First-principles data

Within vdW-DF-cx, Sr2Ca2SiGeO8 (C2) (remark: doubtful: it includes the strain energy of another functional's geometry) is found to have an energy of mixing from Sr4SiGeO8 and Ca4SiGeO8 in the F222 structure of -2.146 meV/atom.